{"formula": "a-InGaZnO4 (low density, 4.75 g/cc)", "case": "H atom (neighbours Ga at 1.64 Å (which has 3 O), In at 2.00 Å (4 O); nearest O at 2.61 and 2.70 Å) at an O vacancy holding two H (charge +1; as two H on metals; the missing O was bonded to 2 In and 1 Ga; nearest metals Ga at 1.7 Å, In at 2.0 Å, In at 2.4 Å, Ga at 3.3 Å and Zn at 3.9 Å)", "xc": "r2SCAN", "remark": "a learned potential made the glass; the structure isn't a minimum in HSE06; this form is never the stable one in HSE06", "¹H isotropic hyperfine coupling constant [MHz]": 21, "principal ¹H hyperfine coupling constant of least magnitude [MHz]": 17.5, "¹H hyperfine coupling tensor principal component (intermediate in magnitude) [MHz]": 19.0, "largest-magnitude principal value of the ¹H hyperfine tensor [MHz]": 26.6}